Simulation summary

HSE06-D3(BJ) on r2SCAN+rVV10 geometries gives monolayer BN on a polar monolayer of CuInP2Se6 (√7×√7 on 1×1 cells, rotated by 19°, the polar layer strained to fit, as the polar layer's dipole switches from away from BN to toward it) (remark: not checked against measurements; probably too large, from the D3 term) a (E_final − E_initial)/A of -2.02 meV/Å².
optB86b-vdW predicts that the MoS₂(1L)/Al₂Se₃(1L) stack (polar Al₂Se₃, α-In₂Se₃ prototype) (2×2 on √3×√3 cells, rotated by 30°, the polar layer strained to fit, as the polar layer's dipole switches from away from MoS2 to toward it) (remark: not checked against measurements) has a (E_final − E_initial)/A of 0.27 meV/Å², a change in electrostatic potential difference (top vacuum minus bottom vacuum) of 3.578 V, a variation of the conduction band offset (CBO), taken as MoS₂ minus the polar layer of -2.021 eV and a variation of the average electric potential at the MoS₂ atomic positions, measured from the corresponding polar-layer average of 1.766 V.